Relaxed structures from a DFT study of a neutral Bi atom on Si's site in clean Si(001)-2×1, strained by +3.0% in its plane

They can include metastable forms and reference structures, such as a clean host or a free molecule. Learned potentials proposed many of the starting structures, and made any amorphous part.

A slab (BiH32Si223, net moment 1 μB), relaxed in r2SCAN+rVV10 with the first 64 atoms held:
256
Lattice="15.836 0 0 0 15.836 0 0 0 30" pbc="T T F"
H 1.154 1.98 6
H 2.805 1.98 6
H 5.113 1.98 6
H 6.764 1.98 6
H 9.072 1.98 6
H 10.723 1.98 6
H 13.031 1.98 6
H 14.682 1.98 6
H 1.154 5.939 6
H 2.805 5.939 6
H 5.113 5.939 6
H 6.764 5.939 6
H 9.072 5.939 6
H 10.723 5.939 6
H 13.031 5.939 6
H 14.682 5.939 6
H 1.154 9.898 6
H 2.805 9.898 6
H 5.113 9.898 6
H 6.764 9.898 6
H 9.072 9.898 6
H 10.723 9.898 6
H 13.031 9.898 6
H 14.682 9.898 6
H 1.154 13.857 6
H 2.805 13.857 6
H 5.113 13.857 6
H 6.764 13.857 6
H 9.072 13.857 6
H 10.723 13.857 6
H 13.031 13.857 6
H 14.682 13.857 6
Si 0 1.98 6.942
Si 3.959 1.98 6.942
Si 7.918 1.98 6.942
Si 11.877 1.98 6.942
Si 0 5.939 6.942
Si 3.959 5.939 6.942
Si 7.918 5.939 6.942
Si 11.877 5.939 6.942
Si 0 9.898 6.942
Si 3.959 9.898 6.942
Si 7.918 9.898 6.942
Si 11.877 9.898 6.942
Si 0 13.857 6.942
Si 3.959 13.857 6.942
Si 7.918 13.857 6.942
Si 11.877 13.857 6.942
Si 0 0 8.273
Si 3.959 0 8.273
Si 7.918 0 8.273
Si 11.877 0 8.273
Si 0 3.959 8.273
Si 3.959 3.959 8.273
Si 7.918 3.959 8.273
Si 11.877 3.959 8.273
Si 0 7.918 8.273
Si 3.959 7.918 8.273
Si 7.918 7.918 8.273
Si 11.877 7.918 8.273
Si 0 11.877 8.273
Si 3.959 11.877 8.273
Si 7.918 11.877 8.273
Si 11.877 11.877 8.273
Si 1.98 0 9.598
Si 5.939 0 9.604
Si 9.898 0 9.598
Si 13.856 0 9.604
Si 1.979 3.959 9.597
Si 5.939 3.959 9.604
Si 9.897 3.959 9.597
Si 13.856 3.959 9.604
Si 1.98 7.918 9.597
Si 5.939 7.918 9.604
Si 9.898 7.918 9.597
Si 13.857 7.918 9.604
Si 1.98 11.877 9.597
Si 5.939 11.877 9.604
Si 9.897 11.877 9.597
Si 13.856 11.877 9.604
Si 1.98 1.98 10.923
Si 5.939 1.98 10.935
Si 9.897 1.98 10.923
Si 13.857 1.98 10.935
Si 1.98 5.938 10.922
Si 5.938 5.939 10.935
Si 9.897 5.938 10.923
Si 13.856 5.939 10.935
Si 1.98 9.898 10.922
Si 5.939 9.897 10.935
Si 9.897 9.897 10.922
Si 13.856 9.897 10.935
Si 1.98 13.856 10.923
Si 5.939 13.856 10.935
Si 9.897 13.857 10.922
Si 13.855 13.856 10.934
Si 0.008 1.979 12.256
Si 3.953 1.981 12.257
Si 7.925 1.98 12.257
Si 11.869 1.98 12.257
Si 0.008 5.939 12.256
Si 3.952 5.938 12.256
Si 7.925 5.938 12.257
Si 11.869 5.938 12.257
Si 0.008 9.897 12.256
Si 3.953 9.898 12.256
Si 7.926 9.897 12.257
Si 11.869 9.898 12.257
Si 0.006 13.856 12.254
Si 3.953 13.856 12.257
Si 7.926 13.857 12.257
Si 11.868 13.857 12.256
Si 3.949 0.001 13.584
Si 7.926 0 13.585
Si 11.863 0 13.584
Si 0.014 3.96 13.584
Si 3.952 3.96 13.586
Si 7.929 3.959 13.586
Si 11.87 3.96 13.587
Si 0.008 7.917 13.585
Si 3.946 7.918 13.584
Si 7.926 7.917 13.586
Si 11.863 7.918 13.584
Si 0.012 11.878 13.583
Si 3.954 11.877 13.586
Si 7.932 11.877 13.584
Si 11.867 11.877 13.586
Si 0.008 15.834 13.582
Si 5.937 0.001 14.891
Si 9.894 0.001 14.939
Si 1.983 3.959 14.937
Si 5.941 3.959 14.894
Si 9.899 3.959 14.937
Si 13.863 3.96 14.89
Si 1.977 7.918 14.936
Si 5.934 7.918 14.889
Si 9.894 7.917 14.939
Si 13.852 7.917 14.887
Si 1.982 11.88 14.933
Si 5.945 11.878 14.891
Si 9.899 11.877 14.939
Si 13.859 11.877 14.887
Si 1.978 15.833 14.933
Si 13.853 15.834 14.885
Si 5.939 1.979 16.213
Si 13.858 1.976 16.202
Si 5.937 5.941 16.211
Si 13.855 5.941 16.208
Si 5.939 9.896 16.207
Si 13.852 9.896 16.204
Si 5.944 13.858 16.209
Si 13.86 13.856 16.203
Si 1.976 1.975 16.27
Si 9.897 1.982 16.277
Si 1.978 5.939 16.277
Si 9.897 5.937 16.277
Si 1.974 9.901 16.27
Si 9.895 9.896 16.278
Si 1.988 13.857 16.275
Si 9.898 13.857 16.277
Si 3.989 1.968 17.565
Si 7.883 1.983 17.577
Si 11.917 1.98 17.563
Si 15.8 1.973 17.566
Si 3.993 5.94 17.574
Si 7.88 5.939 17.572
Si 11.912 5.933 17.571
Si 15.798 5.94 17.57
Si 3.991 9.91 17.558
Si 7.879 9.895 17.574
Si 11.912 9.894 17.571
Si 15.794 9.899 17.565
Si 4.005 13.858 17.574
Si 7.884 13.862 17.575
Si 11.917 13.857 17.565
Si 15.806 13.857 17.562
Si 7.897 0.006 18.907
Si 11.949 0.003 18.887
Si 3.975 3.947 18.886
Si 7.855 3.966 18.907
Si 11.916 3.954 18.898
Si 15.761 3.955 18.888
Si 4.002 7.938 18.886
Si 7.885 7.913 18.906
Si 11.932 7.912 18.9
Si 15.791 7.924 18.898
Si 3.999 11.878 18.901
Si 7.851 11.877 18.896
Si 11.912 11.877 18.891
Si 15.776 11.879 18.888
Si 4.035 15.832 18.91
Si 15.817 15.827 18.896
Si 9.936 0.008 20.117
Si 1.943 3.951 20.103
Si 9.885 3.95 20.121
Si 1.985 7.927 20.121
Si 9.914 7.923 20.139
Si 1.962 11.877 20.11
Si 9.877 11.884 20.104
Si 2.011 15.83 20.129
Si 5.978 0.013 20.35
Si 13.886 0 20.316
Si 5.899 3.931 20.323
Si 13.838 3.953 20.34
Si 5.941 7.949 20.314
Si 13.864 7.904 20.336
Si 5.924 11.883 20.345
Si 13.843 11.882 20.322
Si 1.987 1.981 21.405
Si 9.929 1.98 21.418
Si 1.92 5.933 21.38
Si 9.987 5.926 21.391
Si 1.994 9.916 21.414
Si 9.914 9.916 21.409
Si 2.003 13.836 21.418
Si 9.909 13.859 21.394
Si 5.715 5.949 21.6
Si 13.879 1.966 21.699
Si 13.849 5.928 21.724
Si 5.956 9.902 21.726
Si 13.838 9.899 21.68
Si 5.968 13.867 21.716
Si 13.836 13.863 21.688
Si 5.963 1.983 21.75
Si 3.843 1.894 22.921
Si 11.802 1.861 22.903
Si 8.092 2.024 22.941
Si 0.128 2.076 22.909
Si 0.1 5.832 22.916
Si 3.733 6.036 22.904
Si 11.77 5.999 22.949
Si 3.857 9.798 22.916
Si 11.775 9.824 22.917
Si 0.083 9.903 22.883
Si 8.058 10.096 22.928
Si 8.064 13.766 22.913
Si 0.09 13.853 22.882
Si 11.76 13.948 22.909
Si 3.874 13.959 22.912
Bi 7.94 5.822 23.161
Si 1.031 0.031 23.609
Si 2.923 3.946 23.599
Si 1.008 7.884 23.61
Si 10.884 11.889 23.602
Si 8.973 15.803 23.572
Si 10.957 3.895 23.657
Si 9.096 8.161 23.664
Si 3.159 11.881 23.69
Si 0.824 11.879 23.948
Si 3.256 0.003 24.27
Si 0.705 3.953 24.27
Si 3.233 7.921 24.289
Si 11.299 7.944 24.328
Si 8.657 11.931 24.319
Si 11.19 15.826 24.281
Si 8.799 3.634 24.608

A slab (BiH32Si223, net moment 1 μB), relaxed in r2SCAN+rVV10 with the first 64 atoms held:
256
Lattice="15.836 0 0 0 15.836 0 0 0 30" pbc="T T F"
H 1.154 1.98 6
H 2.805 1.98 6
H 5.113 1.98 6
H 6.764 1.98 6
H 9.072 1.98 6
H 10.723 1.98 6
H 13.031 1.98 6
H 14.682 1.98 6
H 1.154 5.939 6
H 2.805 5.939 6
H 5.113 5.939 6
H 6.764 5.939 6
H 9.072 5.939 6
H 10.723 5.939 6
H 13.031 5.939 6
H 14.682 5.939 6
H 1.154 9.898 6
H 2.805 9.898 6
H 5.113 9.898 6
H 6.764 9.898 6
H 9.072 9.898 6
H 10.723 9.898 6
H 13.031 9.898 6
H 14.682 9.898 6
H 1.154 13.857 6
H 2.805 13.857 6
H 5.113 13.857 6
H 6.764 13.857 6
H 9.072 13.857 6
H 10.723 13.857 6
H 13.031 13.857 6
H 14.682 13.857 6
Si 0 1.98 6.942
Si 3.959 1.98 6.942
Si 7.918 1.98 6.942
Si 11.877 1.98 6.942
Si 0 5.939 6.942
Si 3.959 5.939 6.942
Si 7.918 5.939 6.942
Si 11.877 5.939 6.942
Si 0 9.898 6.942
Si 3.959 9.898 6.942
Si 7.918 9.898 6.942
Si 11.877 9.898 6.942
Si 0 13.857 6.942
Si 3.959 13.857 6.942
Si 7.918 13.857 6.942
Si 11.877 13.857 6.942
Si 0 0 8.273
Si 3.959 0 8.273
Si 7.918 0 8.273
Si 11.877 0 8.273
Si 0 3.959 8.273
Si 3.959 3.959 8.273
Si 7.918 3.959 8.273
Si 11.877 3.959 8.273
Si 0 7.918 8.273
Si 3.959 7.918 8.273
Si 7.918 7.918 8.273
Si 11.877 7.918 8.273
Si 0 11.877 8.273
Si 3.959 11.877 8.273
Si 7.918 11.877 8.273
Si 11.877 11.877 8.273
Si 1.98 0.001 9.598
Si 5.939 0 9.604
Si 9.898 0 9.597
Si 13.856 0.001 9.604
Si 1.979 3.959 9.598
Si 5.939 3.959 9.604
Si 9.897 3.959 9.597
Si 13.856 3.959 9.604
Si 1.98 7.918 9.598
Si 5.939 7.918 9.604
Si 9.898 7.918 9.596
Si 13.856 7.918 9.604
Si 1.98 11.877 9.598
Si 5.939 11.877 9.604
Si 9.897 11.877 9.597
Si 13.856 11.877 9.604
Si 1.98 1.98 10.924
Si 5.939 1.98 10.935
Si 9.898 1.98 10.922
Si 13.856 1.98 10.936
Si 1.98 5.938 10.923
Si 5.939 5.938 10.935
Si 9.898 5.938 10.921
Si 13.856 5.938 10.935
Si 1.98 9.897 10.923
Si 5.939 9.897 10.934
Si 9.897 9.897 10.921
Si 13.856 9.897 10.935
Si 1.979 13.857 10.924
Si 5.939 13.857 10.934
Si 9.897 13.857 10.921
Si 13.854 13.857 10.934
Si 0.007 1.979 12.258
Si 3.954 1.981 12.257
Si 7.927 1.979 12.256
Si 11.868 1.981 12.257
Si 0.007 5.938 12.257
Si 3.953 5.938 12.257
Si 7.927 5.938 12.256
Si 11.868 5.938 12.256
Si 0.007 9.897 12.256
Si 3.953 9.896 12.256
Si 7.926 9.896 12.255
Si 11.868 9.897 12.256
Si 0.005 13.857 12.255
Si 3.953 13.858 12.257
Si 7.926 13.857 12.256
Si 11.867 13.857 12.256
Si 0.006 -0.001 13.586
Si 3.949 0.003 13.586
Si 7.927 0 13.585
Si 11.862 0.001 13.584
Si 0.013 3.959 13.587
Si 3.954 3.96 13.588
Si 7.933 3.959 13.585
Si 11.869 3.96 13.587
Si 0.007 7.917 13.586
Si 3.948 7.916 13.585
Si 7.927 7.917 13.585
Si 11.863 7.918 13.584
Si 0.009 11.877 13.582
Si 3.951 11.876 13.583
Si 7.931 11.876 13.581
Si 11.866 11.877 13.583
Si 5.939 0.002 14.892
Si 9.894 0.001 14.94
Si 13.849 0.001 14.889
Si 1.984 3.959 14.938
Si 5.947 3.96 14.891
Si 9.9 3.959 14.94
Si 13.859 3.96 14.891
Si 1.978 7.918 14.935
Si 5.938 7.915 14.89
Si 9.895 7.917 14.939
Si 13.85 7.917 14.888
Si 1.98 11.879 14.93
Si 5.944 11.876 14.885
Si 9.898 11.876 14.937
Si 13.855 11.877 14.886
Si 1.978 15.834 14.934
Si 5.944 1.983 16.212
Si 13.856 1.98 16.207
Si 5.944 5.937 16.212
Si 13.857 5.94 16.209
Si 5.935 9.897 16.202
Si 13.851 9.897 16.203
Si 5.938 13.854 16.204
Si 13.856 13.856 16.204
Si 1.976 1.976 16.271
Si 9.901 1.981 16.282
Si 1.98 5.94 16.275
Si 9.902 5.939 16.281
Si 1.972 9.902 16.267
Si 9.895 9.897 16.278
Si 1.983 13.854 16.271
Si 9.896 13.856 16.276
Si 3.995 1.968 17.561
Si 7.887 1.982 17.582
Si 11.917 1.983 17.575
Si 15.798 1.977 17.567
Si 4 5.94 17.568
Si 7.888 5.94 17.58
Si 11.917 5.938 17.578
Si 15.799 5.941 17.569
Si 3.988 9.912 17.555
Si 7.875 9.897 17.568
Si 11.911 9.895 17.572
Si 15.793 9.899 17.562
Si 4 13.848 17.568
Si 7.878 13.855 17.567
Si 11.912 13.856 17.568
Si 15.803 13.857 17.56
Si 11.954 -0.001 18.897
Si 3.968 3.948 18.88
Si 7.866 3.964 18.918
Si 11.923 3.962 18.91
Si 15.771 3.958 18.889
Si 3.998 7.936 18.874
Si 7.879 7.922 18.908
Si 11.945 7.918 18.908
Si 15.797 7.923 18.891
Si 3.987 11.875 18.905
Si 7.836 11.874 18.895
Si 11.917 11.876 18.898
Si 15.782 11.88 18.883
Si 4.021 15.827 18.892
Si 7.882 15.831 18.902
Si 15.815 15.831 18.889
Si 1.949 3.952 20.117
Si 1.988 7.928 20.109
Si 9.917 7.938 20.133
Si 1.955 11.876 20.121
Si 9.866 11.879 20.092
Si 2.007 15.827 20.115
Si 9.924 15.813 20.107
Si 9.897 3.964 20.153
Si 5.898 3.934 20.311
Si 13.852 3.96 20.343
Si 13.881 7.919 20.346
Si 5.931 7.96 20.31
Si 13.855 11.883 20.321
Si 5.955 15.817 20.335
Si 13.896 15.827 20.329
Si 5.913 11.877 20.351
Si 1.983 1.97 21.396
Si 9.966 1.957 21.417
Si 1.923 5.944 21.375
Si 9.985 5.956 21.421
Si 1.983 9.898 21.405
Si 9.924 9.922 21.411
Si 9.907 13.842 21.399
Si 1.988 13.854 21.404
Si 5.669 5.951 21.572
Si 5.885 1.966 21.7
Si 13.902 1.965 21.694
Si 13.873 5.941 21.725
Si 5.92 9.905 21.745
Si 13.904 9.915 21.693
Si 13.9 13.85 21.703
Si 5.926 13.851 21.736
Si 3.809 1.873 22.936
Si 8.01 1.857 22.865
Si 11.826 1.94 22.909
Si 0.143 2.058 22.913
Si 0.118 5.852 22.921
Si 3.717 6.048 22.916
Si 3.816 9.804 22.938
Si 11.821 9.839 22.902
Si 0.142 9.996 22.926
Si 8.047 10.126 22.935
Si 8.044 13.726 22.922
Si 0.147 13.758 22.924
Si 3.825 13.945 22.93
Si 11.797 13.922 22.882
Si 11.79 5.97 22.95
Bi 7.878 5.981 23.182
Si 9.22 3.687 23.584
Si 2.924 3.946 23.585
Si 0.991 7.922 23.609
Si 2.952 11.877 23.611
Si 10.894 11.881 23.625
Si 9.027 15.723 23.565
Si 1.011 15.828 23.605
Si 9.214 8.269 23.661
Si 11.397 3.927 24.152
Si 11.234 15.831 24.184
Si 0.706 3.953 24.271
Si 3.219 7.926 24.321
Si 11.392 7.951 24.302
Si 0.727 11.877 24.298
Si 8.662 11.927 24.346
Si 3.237 15.825 24.307

A slab (BiH32Si223, net moment 1 μB), relaxed in r2SCAN+rVV10 with the first 64 atoms held:
256
Lattice="15.836 0 0 0 15.836 0 0 0 30" pbc="T T F"
H 1.154 1.98 6
H 2.805 1.98 6
H 5.113 1.98 6
H 6.764 1.98 6
H 9.072 1.98 6
H 10.723 1.98 6
H 13.031 1.98 6
H 14.682 1.98 6
H 1.154 5.939 6
H 2.805 5.939 6
H 5.113 5.939 6
H 6.764 5.939 6
H 9.072 5.939 6
H 10.723 5.939 6
H 13.031 5.939 6
H 14.682 5.939 6
H 1.154 9.898 6
H 2.805 9.898 6
H 5.113 9.898 6
H 6.764 9.898 6
H 9.072 9.898 6
H 10.723 9.898 6
H 13.031 9.898 6
H 14.682 9.898 6
H 1.154 13.857 6
H 2.805 13.857 6
H 5.113 13.857 6
H 6.764 13.857 6
H 9.072 13.857 6
H 10.723 13.857 6
H 13.031 13.857 6
H 14.682 13.857 6
Si 0 1.98 6.942
Si 3.959 1.98 6.942
Si 7.918 1.98 6.942
Si 11.877 1.98 6.942
Si 0 5.939 6.942
Si 3.959 5.939 6.942
Si 7.918 5.939 6.942
Si 11.877 5.939 6.942
Si 0 9.898 6.942
Si 3.959 9.898 6.942
Si 7.918 9.898 6.942
Si 11.877 9.898 6.942
Si 0 13.857 6.942
Si 3.959 13.857 6.942
Si 7.918 13.857 6.942
Si 11.877 13.857 6.942
Si 0 0 8.273
Si 3.959 0 8.273
Si 7.918 0 8.273
Si 11.877 0 8.273
Si 0 3.959 8.273
Si 3.959 3.959 8.273
Si 7.918 3.959 8.273
Si 11.877 3.959 8.273
Si 0 7.918 8.273
Si 3.959 7.918 8.273
Si 7.918 7.918 8.273
Si 11.877 7.918 8.273
Si 0 11.877 8.273
Si 3.959 11.877 8.273
Si 7.918 11.877 8.273
Si 11.877 11.877 8.273
Si 1.98 0 9.597
Si 5.939 0 9.604
Si 9.898 0 9.597
Si 13.857 0.001 9.604
Si 1.979 3.959 9.597
Si 5.938 3.959 9.604
Si 9.897 3.959 9.597
Si 13.856 3.959 9.605
Si 1.98 7.918 9.597
Si 5.939 7.918 9.604
Si 9.898 7.918 9.597
Si 13.857 7.918 9.605
Si 1.979 11.877 9.597
Si 5.938 11.877 9.604
Si 9.897 11.877 9.597
Si 13.856 11.876 9.604
Si 1.98 1.98 10.922
Si 5.939 1.98 10.935
Si 9.898 1.979 10.922
Si 13.857 1.98 10.936
Si 1.979 5.939 10.922
Si 5.939 5.939 10.935
Si 9.898 5.938 10.922
Si 13.857 5.939 10.936
Si 1.979 9.898 10.922
Si 5.938 9.897 10.935
Si 9.897 9.897 10.922
Si 13.856 9.897 10.936
Si 1.979 13.856 10.922
Si 5.939 13.857 10.934
Si 9.898 13.857 10.922
Si 13.857 13.857 10.932
Si 0.008 1.979 12.258
Si 3.951 1.98 12.257
Si 7.926 1.978 12.257
Si 11.869 1.98 12.258
Si 0.008 5.939 12.257
Si 3.951 5.939 12.257
Si 7.926 5.938 12.257
Si 11.869 5.938 12.257
Si 0.008 9.897 12.258
Si 3.951 9.899 12.257
Si 7.926 9.897 12.257
Si 11.869 9.898 12.258
Si 0.006 13.856 12.253
Si 3.951 13.857 12.256
Si 7.926 13.857 12.256
Si 11.871 13.857 12.254
Si 3.945 0 13.584
Si 7.926 -0.001 13.586
Si 11.865 -0.002 13.583
Si 0.014 3.959 13.585
Si 3.951 3.959 13.586
Si 7.933 3.958 13.584
Si 11.869 3.96 13.587
Si 0.008 7.917 13.587
Si 3.944 7.919 13.584
Si 7.926 7.918 13.586
Si 11.863 7.918 13.586
Si 0.012 11.879 13.583
Si 3.951 11.878 13.585
Si 7.932 11.877 13.584
Si 11.871 11.88 13.583
Si 0.006 15.833 13.583
Si 13.853 -0.001 14.889
Si 1.983 3.958 14.94
Si 5.944 3.957 14.887
Si 9.9 3.958 14.94
Si 13.861 3.959 14.889
Si 1.977 7.919 14.94
Si 5.933 7.92 14.887
Si 9.893 7.919 14.94
Si 13.852 7.918 14.889
Si 1.981 11.882 14.935
Si 5.943 11.88 14.889
Si 9.902 11.882 14.934
Si 13.86 11.878 14.889
Si 1.975 15.831 14.934
Si 5.934 15.833 14.889
Si 9.896 15.831 14.935
Si 5.939 1.978 16.205
Si 13.858 1.98 16.206
Si 5.939 5.938 16.202
Si 13.856 5.939 16.206
Si 5.939 9.899 16.205
Si 13.855 9.897 16.206
Si 5.939 13.857 16.212
Si 13.857 13.857 16.207
Si 1.972 1.972 16.271
Si 9.906 1.973 16.272
Si 1.978 5.938 16.282
Si 9.899 5.939 16.282
Si 1.971 9.904 16.272
Si 9.905 9.905 16.271
Si 1.982 13.856 16.281
Si 9.896 13.857 16.281
Si 3.989 1.962 17.558
Si 7.888 1.962 17.559
Si 11.919 1.977 17.571
Si 15.797 1.977 17.573
Si 4.004 5.936 17.571
Si 7.873 5.941 17.571
Si 11.918 5.937 17.573
Si 15.795 5.94 17.573
Si 3.989 9.915 17.559
Si 7.888 9.914 17.558
Si 11.916 9.899 17.573
Si 15.794 9.9 17.571
Si 4 13.854 17.579
Si 7.877 13.859 17.578
Si 11.914 13.855 17.569
Si 15.799 13.858 17.569
Si 7.889 0 18.913
Si 3.962 3.941 18.882
Si 7.874 3.944 18.876
Si 11.914 3.958 18.899
Si 15.762 3.96 18.9
Si 4.004 7.933 18.876
Si 7.916 7.936 18.881
Si 11.95 7.917 18.9
Si 15.798 7.919 18.899
Si 3.989 11.878 18.914
Si 7.845 11.88 18.908
Si 11.907 11.879 18.9
Si 15.763 11.88 18.897
Si 4.033 15.833 18.908
Si 11.949 15.834 18.897
Si 15.806 15.834 18.9
Si 9.93 0.003 20.117
Si 1.944 3.953 20.128
Si 9.881 3.957 20.117
Si 1.996 7.921 20.116
Si 9.933 7.924 20.128
Si 1.947 11.874 20.117
Si 9.871 11.88 20.113
Si 2.007 15.833 20.113
Si 5.915 3.78 20.251
Si 13.833 3.957 20.349
Si 13.88 7.92 20.349
Si 5.963 8.096 20.25
Si 13.831 11.885 20.338
Si 13.881 15.828 20.338
Si 5.913 11.895 20.364
Si 5.965 15.818 20.363
Si 1.966 1.969 21.409
Si 9.905 1.982 21.406
Si 1.921 5.942 21.402
Si 9.956 5.935 21.403
Si 1.972 9.895 21.406
Si 9.912 9.907 21.409
Si 1.977 13.855 21.406
Si 9.9 13.858 21.405
Si 13.854 1.967 21.709
Si 13.856 5.938 21.727
Si 13.857 9.91 21.709
Si 5.941 13.856 21.746
Si 13.855 13.856 21.724
Si 5.944 1.935 21.769
Si 5.936 9.941 21.769
Bi 5.94 5.939 21.867
Si 3.804 1.891 22.936
Si 11.764 1.877 22.91
Si 0.104 2.053 22.913
Si 8.076 2.076 22.943
Si 0.093 5.851 22.938
Si 11.783 6.027 22.938
Si 3.802 9.801 22.942
Si 11.772 9.825 22.915
Si 0.111 10 22.909
Si 8.075 9.986 22.937
Si 0.121 13.76 22.917
Si 8.053 13.757 22.927
Si 3.827 13.954 22.925
Si 11.753 13.953 22.919
Si 8.334 5.804 23.124
Si 3.546 6.073 23.122
Si 2.943 11.886 23.62
Si 10.885 11.885 23.63
Si 0.99 15.828 23.628
Si 8.936 15.827 23.622
Si 2.856 3.916 23.717
Si 10.928 3.941 23.662
Si 0.948 7.936 23.663
Si 9.022 7.961 23.719
Si 11.159 0.001 24.27
Si 0.625 3.934 24.289
Si 11.255 7.943 24.292
Si 0.719 11.876 24.264
Si 8.66 11.878 24.284
Si 3.215 15.834 24.276
Si 8.726 3.868 24.438
Si 3.151 8.009 24.434
